Simulation summary

Formula; Symmetry; Method; Shear modulus [GPa]; Young's modulus [GPa]; Poisson's ratio σ; D_calc [g/cc]; Bulk modulus under hydrostatic loading [GPa]; Elastic anisotropy index Aᵁ; observed
potarite (PdHg); P4/mmm; DFT (r2SCAN); 36.6; 100; 0.37; 14.6; 130; 0.61; density = 14.88 g/cm³ (potarite)